First-principles data

MgAlBr6 (Fm-3m) was studied in LDA, where its enthalpy of formation equals -1.2 eV/atom.
TiBr2I2 (Cmmm) (+5.4% shear strain between [001] and [100]) was studied in vdW-DF3-opt1, where its computed Eg (direct) equals 0.271 eV.